* disordered RuO₂ layer on Ru(0001), with 3.8 OH per nm² (a model of ruthenium's native oxide), reaction Hf(NMe2)4 → C8H23HfN4* + H* (by C-H scission; Hf(NMe2)4 = tetrakis(dimethylamido)hafnium) at a full inhibitor layer of aniline (bound by aniline + OH* → C6H6N* + H2O; 3.8 per nm²), less one molecule per cell,, 1.57 nm² surface unit cell, gas-phase pressure of 10 Pa: transition-state theory on r²SCAN+rVV10 (remark: not checked against measurements; its electronic state is in doubt; one patch of a glass that a learned potential made; with estimated vibrations) log10 of the prefactor of the reaction from the adsorbed state in s⁻¹ (250 °C) 10.0, log10 of the rate constant of the reaction from the adsorbed state in s⁻¹ (250 °C) 3.3